Calculated properties

Task: estimate the r2SCAN result for the (101) surface of Mn2RhPt [I4/mmm].
Answer: surface energy per unit area 2.27 J m-2

Q: What does r2SCAN give for CrCa2H6(331) [Fm-3m]?
A: The surface energy per unit area is 0.68 J m-2.

Task: estimate the r2SCAN result for NbNaF6(100) [Fm-3m].
Answer: surface energy per unit area 0.12 J m-2

Task: estimate the r2SCAN+rVV10 result for the (100) surface of Ag3CuTeSe [I213].
Answer: surface energy per unit area 0.47 J m-2

Q: What does r2SCAN give for Zr2GaMn2YN6(20-1) [Cm] (remark: may be polar)?
A: The surface energy per unit area is 1.47 J m-2.

Q: What does r2SCAN+rVV10 give for the (103) surface of AgAs3 [I-42d] (remark: perhaps lowered by a distortion)?
A: The surface energy per unit area is 0.50 J m-2.

Q: What does r2SCAN give for Ga2ZnS4(121) [Imma] (remark: perhaps lowered by a distortion)?
A: The surface energy per unit area is 0.07 J m-2.

Task: estimate the r2SCAN result for TiZrPb2O6(110) [P4mm].
Answer: surface energy per unit area 0.94 J m-2

Task: estimate the PBEsol result for VInO4-V(111).
Answer: surface energy per unit area 0.76 J m-2

Task: estimate the r2SCAN result for the (100) surface of K18VAs5S24 [P-4].
Answer: surface energy per unit area 0.27 J m-2

Task: estimate the r2SCAN result for CoW6Ti3(110) [P4/mmm].
Answer: surface energy per unit area 2.99 J m-2

Task: estimate the PBEsol result for the (111) surface of Cr2P [Pnma].
Answer: surface energy per unit area 2.20 J m-2

Task: estimate the r2SCAN result for OsTiBiO6(11-1) [P21].
Answer: surface energy per unit area 0.97 J m-2

Task: estimate the r2SCAN result for the (104) surface of Fe4Rh3Pd [P4/mmm].
Answer: surface energy per unit area 1.91 J m-2

Q: What does PBEsol give for AlFe2B2 MAB phase(061)?
A: The surface energy per unit area is 2.32 J m-2.

Q: What does r2SCAN give for La3Li12As7(-111) [P1]?
A: The surface energy per unit area is 0.65 J m-2.

Task: estimate the r2SCAN result for the (101) surface of Mn22GaB6 [Imm2].
Answer: surface energy per unit area 2.13 J m-2

Q: What does r2SCAN give for Li3Be2PO4F4(210) [P-4]?
A: The surface energy per unit area is 0.64 J m-2.

Q: What does r2SCAN give for NbN(11-20) [P-62m]?
A: The surface energy per unit area is 2.82 J m-2.

Task: estimate the r2SCAN result for the (210) surface of Pb2AlOsO6 [Fm-3m].
Answer: surface energy per unit area 1.04 J m-2

Q: What does PBEsol give for the (001) surface of Ni2Pd4In [Cmmm]?
A: The surface energy per unit area is 1.79 J m-2.

Task: estimate the r2SCAN result for PtSc4Si4(20-1) [C2/m].
Answer: surface energy per unit area 1.23 J m-2

Q: What does r2SCAN give for Mg3Cs4F10(021) [Cmce]?
A: The surface energy per unit area is 0.43 J m-2.

Task: estimate the r2SCAN result for the (11-24) surface of BaAuAs [P63/mmc].
Answer: surface energy per unit area 0.62 J m-2

Q: What does r2SCAN give for βII-VLi3O4(010)?
A: The surface energy per unit area is 0.51 J m-2.

Q: What does r2SCAN+rVV10 give for AlGeSe(0001) [P63mc]?
A: The surface energy per unit area is 0.12 J m-2.

Task: estimate the r2SCAN result for Ti4BN2(131) [Cmcm].
Answer: surface energy per unit area 2.41 J m-2

Q: What does r2SCAN give for the (001) surface of Mn2Cu [Fddd]?
A: The surface energy per unit area is 1.46 J m-2.

Q: What does r2SCAN+rVV10 give for Tl2Se(0001) [P63/mmc]?
A: The surface energy per unit area is 0.15 J m-2.

Q: What does r2SCAN give for the (01-12) surface of TeO3 [R-3c]?
A: The surface energy per unit area is 1.45 J m-2.

Task: estimate the r2SCAN result for BiPO4(201) [P213].
Answer: surface energy per unit area 0.67 J m-2

Task: estimate the r2SCAN result for NbHf5C6(10-1) [C2/m].
Answer: surface energy per unit area 1.77 J m-2